InAlSe2 (Cc), neutral In vacancy, 32-atom cell, from the pure elements; MACE-MPA-0 (machine-learned potential); formation energy: 0.1 eV